When an inhibitor layer of aniline (bound by aniline → C6H6N* + H*, opening a bond of the surface) on a-SiO₂ substrate with 4.1 Si-CH₃ sites per square nanometre (1.45 nm² supercell) is calculated with HSE06-D3(BJ)//r²SCAN+rVV10 (remark: r2SCAN+rVV10 missed its lab check on layers' densities and losses; one patch of a glass that a learned potential made; sensitive to the site; the slab may have a lower form; this layer may not form), the reaction energy per added molecule (from 0 to 0.7 per nm²) is -1.39 eV, the reaction energy per added molecule (from 0.7 to 1.4 per nm²) is -0.74 eV, the reaction energy per added molecule (from 1.4 to 2.1 per nm²) is -0.67 eV, the reaction energy per added molecule (from 2.1 to 2.8 per nm²) is -0.11 eV and the reaction energy per added molecule (from 2.8 to 3.4 per nm²) is 0.56 eV.
We ran LAK on r²SCAN geometries on an In atom (bonded to 5 O at 2.05 to 2.41 Å) in amorphous InGaZnO4 (cooled at 270 K/ps) (defect-free, quenched sample 8) (remark: such values missed their lab check, which had only other elements; a learned potential made the glass) and found that its quadrupole coupling C_Q of ¹¹⁵In is -229 MHz.
We ran transition-state theory on r²SCAN+rVV10 with PBEsol's prefactor on a single Ru adatom at a B step (with a triangular microfacet), with Al in every third site of its edge, of Ru(0001) (remark: this method missed its lab check on barriers; the program warned about an electronic state; functionals disagree on its spin; the slab's magnetism may be an artefact; the added element's arrangement is assumed) and found that its rate per path of hopping on the terrace (25 °C) is 76 s⁻¹, its rate per path of hopping on the terrace (100 °C) is 10000 s⁻¹, its rate per path of hopping on the terrace (250 °C) is 2.9e+06 s⁻¹ and its rate per path of hopping on the terrace (400 °C) is 6.5e+07 s⁻¹.
When the etch step *WOCl + *Cl → WOCl2(g) (the W is an adatom, and takes Cl from the terrace) on W(110) with 3.5×10¹⁴ cm⁻² Cl adsorbed on the terrace (1.13 nm² surface cell) is calculated with r²SCAN+rVV10 (remark: not checked against measurements), the activation barrier is 1.13 eV and the reverse barrier (from an intermediate) is 0.03 eV.
We ran transition-state theory on rev-vdW-DF2//r²SCAN+rVV10 on the reaction O-H* + Hf(OtBu)4 → O-Hf(OtBu)3* + tBuOH (Hf(OtBu)4 = tetrakis(tert-butoxo)hafnium) on amorphous HfO2 with 6.7 OH per nm² (2.39 nm² cell, gas at 10 Pa) (remark: this method missed its lab check on sticking probabilities; includes a surface proton's move; one patch of a glass that a learned potential made) and found that its log10 of the net rate per site in s⁻¹, ignoring competing reactions (150 °C) is 4.1, its log10 of the net rate per site in s⁻¹, ignoring competing reactions (250 °C) is 4.0, its log10 of the net rate per site in s⁻¹, ignoring competing reactions (350 °C) is 3.7 and its log10 of the net rate per site in s⁻¹, ignoring competing reactions (450 °C) is 2.4.
When the 180° DW on (11-20) in wurtzite-type InN (armchair inversion domain boundary) is calculated with HSE06 on r²SCAN+rVV10 geometries (remark: not checked against measurements), the wall energy is 233.9 mJ/m² and the barrier for the whole wall to move one step is 210.0 mJ/m².
We ran RPBE//rev-vdW-DF2 on C5H5 adsorbed on Mo(111) (surface cell area 1.55 nm²) (remark: not checked against measurements) and found that its mean formation energy per adsorbate (0.6 per nm², against CH4(g) and H2(g)) is 5.16 eV, its mean formation energy per adsorbate (1.3 per nm², against CH4(g) and H2(g)) is 5.48 eV, its mean formation energy per adsorbate (1.9 per nm², against CH4(g) and H2(g)) is 5.62 eV, its mean formation energy per adsorbate (2.6 per nm², against CH4(g) and H2(g)) is 5.86 eV, its mean formation energy per adsorbate (3.9 per nm², against CH4(g) and H2(g)) is 6.28 eV and its mean formation energy per adsorbate (4.5 per nm², against CH4(g) and H2(g)) is 6.66 eV.
We ran r²SCAN+rVV10 on the reaction SiH2CH3* + H* → SiH2* + CH4(g) (elimination from an adsorbed fragment; the group's CH3 leaves with the other site's H) at neighbouring atoms of two dimers in one row (Si-SiH2CH3 and Si-H) on otherwise H-covered Si(001)-2×1 (2.36 nm² cell) and found that its zero-point correction to the activation barrier is -0.04 eV.